Calculated properties

free-standing (112) slab of tetragonal (P42/nmc) Hf₀.₅Zr₀.₅O₂ with 8 cation layers, alternating Hf/Zr planes, NH replacing O at a coverage of 1 per 37 Å² per side, indexed to a 3.6 × 3.6 × 5.2 Å cell / r2SCAN+rVV10 (remark: not checked against measurements; it may have no barrier to the lower form; only metastable) / mean bond length of O bound to 3 cations (at the surface): 2.15 Å / mean Bader charge of O bound to 3 cations (at the surface): -1.33 e / mean bond length of OH bound to 1 cation (at the surface): 2.15 Å / mean Bader charge of OH bound to 1 cation (at the surface): -0.73 e